compound	space group	system	theory	remark	principal component of the ¹²¹Sb hyperfine A tensor with the lowest absolute value [MHz]	intermediate-magnitude principal value of the ¹²¹Sb hyperfine tensor [MHz]	¹²¹Sb HFC tensor principal component (largest in magnitude) [MHz]
diamond cubic Si	Fd-3m	Au on Si's site next to Sb on Si's site, charge +1, spin 1/2, about Cs symmetry, nucleus: Sb with 3 Si at 2.53 to 2.54 Å and 1 Au at 2.61 Å, part of the defect, 4.08 Å from the atom with the most spin	HSE	the ground state is unsure; the isotropic part lacks core polarization	-25.3	-48.8	-51.7